Computed values

[r2SCAN + T-matrix and Boltzmann transport] 4H-SiC [P63mc], C vacancy, 4H, hexagonal carbon site, +2 charge state, electron-phonon scattering neglected, isotropic average (remark: this method missed its lab check on dopants that give free carriers; the defect's scattering is probably a little low; rough, as it's largely extrapolated to long waves; a lower structure may have been missed; this charge state may not be the stable one): lattice thermal conductivity at 300 K (1e21 defects/cm³) = 75.1 W/(m K)